Simulation summary

Mn₆FeGaO₂ (Fm-3m, no. 225) by r2SCAN → V/N 12.9 Å³/atom